At the r²SCAN level, Ba3MoO6 in C2/m (remark: without LO-TO splitting) shows a highest optical phonon frequency at Γ of 759 cm⁻¹.
At the r²SCAN level, GaSb2BAs4 in P3m1, No. 156 shows a D(E) averaged from about 0.2 eV below to about 0.2 eV above EF of 0.383 states/eV per atom.
At the MACE-MPA-0 (machine-learned potential) level, NiB4 in R-3m, No. 166 shows a Voigt–Reuss–Hill shear modulus of 132.9 GPa, a Hill-averaged Young's modulus of 333.1 GPa, an elastic stiffness constant C11 of 359.1 GPa, an elastic stiffness constant C12 of 118.7 GPa, an elastic stiffness constant C13 of 161.8 GPa and an elastic stiffness constant C33 of 448.7 GPa.
According to optB88-vdW, TiIrPt in P63/mmc, No. 194 has a theoretical band gap of 0.00 eV.
According to r²SCAN, Ti5Mo in Cmmm, No. 65 (remark: doubtful: it includes the strain energy of another functional's geometry) has an E_f of -0.01 eV/atom.
At the WC level, SnGe7Pb4 in P3m1 (remark: doubtful) shows a D(E) averaged from about 0.4 eV below to about 0.4 eV above EF of 0.264 states/eV per atom.
At the PET-MAD-S 1.6 (machine-learned potential) level, VB4 in C2/m, No. 12 shows a volume of 7.6 Å^3/atom.
According to GGA-PBEsol, ScAuAg in I4mm, No. 107 (+1% uniaxial strain parallel to [110]) has a lowest optical phonon frequency at Γ (imaginary shown as negative) of 109.0 cm⁻¹.
According to GGA-PBEsol, indium(I) selenide in P-3m1, No. 164 (-1.5% (11-20) biaxial strain) has a volume of 25.7 Å^3/atom.
At the GGA-PBEsol level, yttrium oxyorthogermanate in Cmc21, No. 36 shows an εs of 14.2.
At the LDA level, Nb3Mo3PtAl in Pmm2, No. 25 shows a theoretical band gap of 0.00 eV.
According to HSEsol, Ta4Ni3 in P6/mmm, No. 191 has a theoretical band gap of 0.00 eV.
According to LDA, YVB4 in P6/mmm, No. 191 has a bulk modulus K of 236 GPa.
At the GGA-PBEsol level, half-Heusler HfPtGe shows an E_f of -1.00 eV/atom.
At the r²SCAN level, Ti2GeC in R-3m, No. 166 shows an E_f of -0.85 eV/atom.
At the SG4 level, CaSn2Se3 in Immm, No. 71 (remark: doubtful) shows an orientationally averaged electronic relative permittivity εr,∞ of 18.39 and a long-wavelength index of refraction (isotropic average) of 4.288.